DFT results

GaAlIn₄P₆ in P1 by LDA (remark: doubtful: it includes the strain energy of another functional's geometry) → mixing energy relative to In₂GaP₃ and In₂AlP₃ in the Cm structure 0.467 meV/atom